First-principles data

Formula, System, Theory, Remark, Result
bare Ru(0001), "reaction Ru(EtCp)2 → C14H17Ru* + H* (by C-H scission; Ru(EtCp)2 = bis(ethylcyclopentadienyl)ruthenium) at a full inhibitor layer of benzenethiol (bound by PhSH → C6H5S* + ½ H2; 1.9 per nm²), less one molecule per cell,, 1.57 nm² cell", r2SCAN+rVV10, "not checked against measurements; the inhibitors move aside, over an unknown barrier", reaction energy (from the separated reactants to the adsorbed products) -2.29 eV
amorphous HfO2 surface with an OH density of 6.7 nm⁻², "reaction O-H* + HfCp(OMe)3 → O-Hf(C5H5)(OMe)2* + MeOH (HfCp(OMe)3 = (cyclopentadienyl)trimethoxohafnium) at a full inhibitor layer of butanethiol (bound by BuSH + OH* → C4H9S* + H2O; 3.3 per nm²), supercell area of 1.19 nm²", HSE06-D3(BJ)//r2SCAN+rVV10, "not checked against measurements; a surface atom is drawn up, over an unknown barrier; one patch of a glass that a learned potential made", reaction energy (from the separated reactants to the adsorbed products) 0.06 eV; reaction energy (from the separated reactants to the separated products) 0.62 eV
clean TiN(100), "reaction [C2H5S]* + Ru(EtCp)2 → EtCp* + [C2H5S]Ru(EtCp) (Ru(EtCp)2 = bis(ethylcyclopentadienyl)ruthenium) at a full inhibitor layer of diethyl sulfide (bound by Et2S → C2H5S* + C2H5*; 2.2 per nm²), supercell area of 1.78 nm²", optB88-vdW//r2SCAN+rVV10, not checked against measurements, reaction energy (from the separated reactants to the adsorbed products) 0.50 eV
"NH2/H-terminated Si(100)-(2×1) (one of each per dimer, all NH2 on the same side of the dimer row)", "reaction N-H* + Hf(NMe2)4 → N-Hf(NMe2)3* + HNMe2 (Hf(NMe2)4 = tetrakis(dimethylamido)hafnium) at a full inhibitor layer of butanethiol (bound by BuSH + NH2* → C4H9S* + NH3; 3.4 per nm²), less one molecule per cell,, supercell area of 1.18 nm²", HSE06-D3(BJ)//r2SCAN+rVV10, not checked against measurements, reaction energy (from the separated reactants to the adsorbed products) -0.35 eV